clean Si(001)-(2×1), neutral N atom on Si's site, slab model with a 2.36 nm² lateral cell by r2SCAN+rVV10 (remark: this method missed its lab check; includes a rearrangement of the surface; the dopant has lost some of that site's bonds) => energy change on moving the atom from the ninth to the second layer -0.99 eV